Simulation summary

Task: estimate the DFT (r2SCAN) result for Rb3KCu2Sb2 in Pm.
Answer: minimum first-shell coordination distance d$_{min}$ of K 3.602 Å and maximum distance from K to its first-shell neighbors 4.542 Å

Q: What does DFT (PBEsol) give for KNaTa$_2$O$_6$ in #38 ((100) biaxial strain, ε = -1.5%) (remark: doubtful)?
A: The minimum first-shell coordination distance d$_{min}$ of K is 2.765 Å.